DFT results

[HSE06 ΔSCF on HSE06+D3(BJ) geometries] amorphous HfO2 on single-layer MoS2, O atom (bonded to 3 Hf at 1.97 to 2.20 Å; 2.1 Å from the defect's centre; 3.3 Å into the amorphous HfO2 from the interface) at an O vacancy (charge 0; 4.2 Å into the amorphous HfO2 from the interface) in a stack (remark: atoms' shifts narrowly missed their lab check; one small model of the interface): O 1s chemical shift from the average binding energy in the bulk-like region of the amorphous HfO2 in the absence of the defect = 0.15 eV
[LAK ΔSCF on r2SCAN geometries] amorphous In-Ga-Zn oxide (In:Ga:Zn = 2:1:1), O atom (of a hydroxyl; neighbours In at 2.08 Å (which has 6 O), In at 2.29 Å (6 O), In at 2.51 Å (7 O); H at 0.982 Å; 0.98 Å from the defect) at interstitial H (charge +1; as a hydroxyl; nearest metals Zn at 2.5 Å, In at 2.5 Å, Ga at 2.7 Å, In at 2.7 Å and In at 2.9 Å) (remark: a learned potential made the glass; includes a lasting rearrangement of the glass; without the cell's charged background, about 0.2 eV higher per unit of positive charge): O 1s core-level binding energy shift relative to the O average in the defect-free film = 0.87 eV
[PBEsol ΔSCF on HSE06 geometries] 4H-SiC(0001) with an overlayer of Al2O3, O atom (bonded to 3 Al at 1.76 to 1.89 Å; 3.9 Å from the defect's centre; 4.3 Å into the amorphous Al2O3 from the interface at the C face (000-1) of 4H-SiC) at an O vacancy (charge 0; 2.1 Å into the amorphous Al2O3 from the interface at the C face (000-1) of 4H-SiC) in a stack (remark: atoms' shifts narrowly missed their lab check; one small model of the interface): XPS binding-energy shift of O 1s from the same atom's defect-free value = 0.11 eV, O 1s ΔBE, initial-state part (with defect minus without, same atom) = 0.13 eV, screening part of the defect-induced O 1s core-level shift (same atom, with vs. without the defect) = -0.02 eV
[r2SCAN ΔSCF on r2SCAN+rVV10 geometries] adsorbate-free hexagonal La2O3(0001), surface O atom (bonded to 3 La, and to C of the adsorbate; 0.5 Å above the adsorbate-free surface's top heavy atom) beside intact adsorbed acetic acid, adsorbed at an areal density of 0.83/nm² (remark: its lab check passed, but had no case like this; the substrate's O line converged slowly; at best metastable, as a reacted form is lower; a little less sure, as it converged slowly): oxygen 1s core-electron binding energy shift (ΔCEBE) from the same level in the substrate = 2.08 eV, final-state contribution to the O 1s core-level shift relative to the substrate peak = 0.91 eV
[LAK ΔSCF on r2SCAN geometries] amorphous In-Ga-Zn oxide (In:Ga:Zn = 2:3:1), O atom (neighbours Ga at 1.92 Å (which has 4 O), Ga at 1.95 Å (5 O), In at 2.19 Å (6 O), Zn at 2.39 Å (4 O); 2.42 Å from the defect) at interstitial H (charge -1; as H on metal; nearest metals Zn at 1.7 Å, Ga at 2.0 Å, In at 2.2 Å, In at 2.3 Å and Zn at 2.9 Å) (remark: not checked against measurements; a learned potential made the glass; usually not the lowest form at this charge; without the cell's charged background, about 0.2 eV higher per unit of positive charge): O 1s core-level binding energy shift relative to the O average in the defect-free film = -0.23 eV
[PBEsol ΔSCF on r2SCAN+rVV10 geometries] bare TiN (100) substrate, O atom (in C11H10Co2O5; bonded to C, and to Ti of the surface; O-C 1.21 Å, O-surface Ti 2.08 Å) of the adsorbed product of the step CCTBA → CO* + C11H10Co2O5* (CCTBA dissociates at its Co-C bond), adsorbed at an areal density of 0.86/nm² (remark: not checked against measurements; the product may have lower forms): ΔEB(O 1s) + Φ(adsorbate-free surface), relative to gaseous Co2(CO)6(HC≡CtBu), O bonded to C = -4.29 eV
[r2SCAN ΔSCF] amorphous In-Ga-Zn oxide (In:Ga:Zn = 1:2:1), O atom (of a hydroxyl; neighbours Ga at 1.85 Å (which has 4 O), Zn at 2.10 Å (4 O), Zn at 2.23 Å (3 O); H at 1.017 Å; 1.02 Å from the defect) at interstitial H (charge -1; as a hydroxyl; nearest metals Ga at 2.2 Å, Zn at 2.4 Å, Zn at 2.5 Å, Ga at 2.5 Å and Zn at 2.6 Å) (remark: a learned potential made the glass; metals trap two of the electrons, and in HSE06 such forms are almost never as stable as charge +1; includes a lasting rearrangement of the glass; without the cell's charged background, about 0.2 eV higher per unit of positive charge): O 1s core-level binding energy shift relative to the O average in the defect-free film = 0.72 eV
[LAK ΔSCF on r2SCAN geometries] amorphous In-Ga oxide (In:Ga = 2:1), O atom (neighbours Ga at 1.86 Å (which has 4 O), In at 2.25 Å (5 O), In at 2.35 Å (6 O), In at 2.41 Å (6 O); 2.4 Å from the defect) at an O vacancy (charge 0; the missing O was bonded to 1 In and 2 Ga; nearest metals Ga at 1.7 Å, Ga at 2.0 Å, In at 2.4 Å, In at 2.9 Å and Ga at 3.7 Å) (remark: not checked against measurements; a learned potential made the glass; it may ionize in a larger cell): O 1s core-level binding energy shift relative to the O average in the defect-free film = 0.03 eV
[LAK ΔSCF on r2SCAN geometries] amorphous In-Ga oxide (In:Ga = 1:1), O atom (neighbours Ga at 1.96 Å (which has 5 O), In at 2.03 Å (4 O), In at 2.16 Å (5 O); 2.79 Å from the defect) at an O vacancy holding one H (charge +1; as H on metal; the missing O was bonded to 1 In and 2 Ga; nearest metals Ga at 1.9 Å, Ga at 1.9 Å, In at 2.4 Å, In at 3.4 Å and Ga at 3.5 Å) (remark: not checked against measurements; a learned potential made the glass; without the cell's charged background, about 0.2 eV higher per unit of positive charge): O 1s core-level binding energy shift relative to the O average in the defect-free film = 0.13 eV
[HSE06 ΔSCF] overlayer of Al2O3 on (001)-oriented In0.5Ga0.5As terminated by arsenic atoms, O atom (bonded to 3 Al at 1.72 to 1.93 Å; 4.1 Å from the defect's centre; 3.3 Å into the amorphous Al2O3 from the interface) at an O vacancy (charge 0; 2.8 Å into the amorphous Al2O3 from the interface) in a stack (remark: atoms' shifts narrowly missed their lab check; one small model of the interface; the alloy is an ordered stand-in): O 1s chemical shift from the average binding energy in the bulk-like region of the amorphous Al2O3 in the absence of the defect = -0.34 eV
[r2SCAN ΔSCF on r2SCAN+rVV10 geometries] clean (-111) face of HfO2 in the monoclinic phase, O atom (bonded to C and Si) of intact adsorbed Si(OEt)4, adsorbed at an areal density of 0.76/nm² (remark: not checked against measurements): ΔEB(O 1s) relative to O bound to C and Si in gaseous Si(OC₂H₅)₄ = -0.21 eV, initial-state part of the O 1s shift (relative to O bonded to C and Si in gaseous Si(OEt)4) = 0.82 eV, final-state (screening) part of the O 1s shift (relative to O bonded to C and Si in gaseous Si(OEt)4) = -1.03 eV
[LAK ΔSCF on r2SCAN geometries] amorphous indium gallium zinc oxide with an atomic ratio of In:Ga:Zn = 2:1:2, O atom (neighbours Ga at 1.91 Å (which has 3 O), Ga at 1.98 Å (5 O), Zn at 2.03 Å (4 O), In at 2.29 Å (6 O); 2.97 Å from the defect) at an O vacancy (charge 0; the missing O was bonded to 1 In, 1 Ga and 1 Zn; nearest metals Ga at 1.6 Å, In at 1.6 Å, Zn at 2.0 Å, In at 3.3 Å and Zn at 3.4 Å) (remark: not checked against measurements; a learned potential made the glass): O 1s core-level binding energy shift relative to the O average in the defect-free film = 0.40 eV